Calculated properties

formula	case	functional	remark	bond dissociation energy (BDE) at 0 K [eV]
gas-phase dissociation GaMe3(thf) → GaMe2(thf) + CH3	thf: tetrahydrofuran	PBE0-D3(BJ)//ωB97X-D3(BJ)	not checked against measurements	3.27